{"compound": "trigonal C2 Hf1 Si1", "space_group": "P3m1, No. 156", "system": "(11-20) face, 6.7 Å thick film", "method": "PBEsol", "electron affinity [eV]": 2.67}
{"compound": "monoclinic Ge1 Se1 Sn2 Te2", "space_group": "P21/m, No. 11", "system": "(010) face, 4.3 Å thick film", "method": "HSE06@PBE", "electron affinity [eV]": 3.69}